With OFR2, we obtain for K substituting for Sr (site 3 of 3) in Sr3CaFe4O12 (Amm2) (1 in 6) (remark: doubtful: it includes the strain energy of another functional's geometry) an energy of substitution of 4.06 eV.
With MACE-MPA-0 (machine-learned potential), we obtain for the point defect Ir_In in blue gold (AuIn2) (substitution level 1/16) an energy of substitution of 1.88 eV.
Calculations on Zr substituting for Hf (6-fold site) in Hf10VSnSb4 (C2) (1 in 20) with HSE yield an energy of substitution of -0.32 eV.
Calculations on the point defect P_Si (site 3 of 4) in GeSi3 (P-4m2) (substitution level 1/24) with r²SCAN yield an energy of substitution of 0.30 eV.
Calculations on the point defect Mn_Mo (8-fold site) in Mo4Ta (I4/mmm) (substitution level 1/20) with r²SCAN yield an energy of substitution of 0.74 eV.
With r²SCAN, we obtain for C substituting for S (site 1 of 3) in GeS2 (Fdd2) (1 in 24) an energy of substitution of 4.67 eV.
With HSE, we obtain for the point defect Si_In (site 1 of 2) in AlInN2 (Pmm2) (substitution level 1/12) (remark: doubtful: it includes the strain energy of another functional's geometry) an energy of substitution of -2.01 eV.
With r²SCAN, we obtain for the point defect As_Zn in Cu2GeTe4Zn (I-42m) (substitution level 1/4) an energy of substitution of 2.20 eV.
Calculations on the point defect Hg_Au in AuGaPt6 (P4/mmm) (substitution level 1/4) with r²SCAN yield an energy of substitution of -0.12 eV.
With AM05, we obtain for the point defect Hg_In in AuBaInZn (R3m) (substitution level 1/8) (remark: doubtful: it includes the strain energy of another functional's geometry) an energy of substitution of -0.04 eV.
With PBEsol+D3, we obtain for the point defect In_Si in SiTe2 (C2/c) (substitution level 1/12) (remark: doubtful: it includes the strain energy of another functional's geometry) an energy of substitution of -0.10 eV.
Calculations on the point defect Nb_In in thortveitite-type Ge2In2O7 (substitution level 1/6) with LDA (remark: doubtful: it includes the strain energy of another functional's geometry) yield an energy of substitution of -1.58 eV.
Calculations on the point defect Mo_Ni in δ-Al3Ni2 (P-3m1) (substitution level 1/12) with mBEEF (remark: doubtful: it includes the strain energy of another functional's geometry) yield an energy of substitution of 3.24 eV.
Calculations on the point defect Bi_Ge in Ag2GeS3 (Cmc21) (substitution level 1/6) with optB88-vdW (remark: doubtful: it includes the strain energy of another functional's geometry) yield an energy of substitution of 0.86 eV.
Calculations on the point defect Fe_Ni in NiSi3Sr2 (Pmm2) (substitution level 1/4) with GGA-PBEsol yield an energy of substitution of 1.15 eV.
With MACE-MPA-0 (machine-learned potential), we obtain for the point defect Se_Te in AlTe2Zr6 (P31m) (substitution level 1/6) an energy of substitution of -0.44 eV.